Calculated properties

LiBTeO5 (C2/c, No. 15) by r2SCAN -> magnetization M 0.00 Bohr magnetons per atom
Zn15GeTe16 (I-43m, No. 217) by r2SCAN+rVV10 -> magnetization M 0.00 Bohr magnetons per atom
Ti2Cu2P3 (P63/mmc, No. 194) by r2SCAN -> magnetization M 0.00 Bohr magnetons per atom
LiScZr11O23 (P1) by r2SCAN -> magnetization M 0.00 Bohr magnetons per atom
Na4CaWN4 (Cm, No. 8) by r2SCAN -> magnetization M 0.00 Bohr magnetons per atom
Ruddlesden–Popper Ba3Sn2O7 by HSE06 -> magnetization M 0.00 Bohr magnetons per atom
Ag3F2 (P63/mmc) by r2SCAN -> magnetization M 0.00 Bohr magnetons per atom
cadmium thiogallate (CdGa2S4) by r2SCAN+rVV10 -> magnetization M 0.00 Bohr magnetons per atom